Ti3InC2 in P63/mmc, (10-10) surface by r²SCAN => r2SCAN-calculated energy of nondissociative adsorption of H<sub>2</sub> -0.30 eV